{"compound": "ordered InGa₀.₅Al₀.₅Se₃", "space_group": "Cm", "method": "PBE", "average distance from the Se site to its first coordination shell [Å]": 2.612}